{"formula": "orthorhombic Ga₄Au₃Sr₂Sb", "sg": "C222", "case": "Li-on-Ga substitution (site 2 of 3), 1 in 12", "xc": "DFT-LDA", "density of states N(E) averaged over approximately E_F ± 0.4 eV [states/eV per atom]": 0.401}
{"formula": "monoclinic ZrSc₅N₆", "sg": "C2/m", "case": "O-on-N substitution (site 2 of 2), 1 in 18", "xc": "r2SCAN meta-GGA", "unit-cell parameter a [Å]": 5.522, "lattice constant b [Å]": 9.563, "c-axis lattice parameter [Å]": 5.518, "avg. dopant–NN distance (6 neighbors) [Å]": 2.293, "volumetric strain based on volume per atom [%]": -0.171}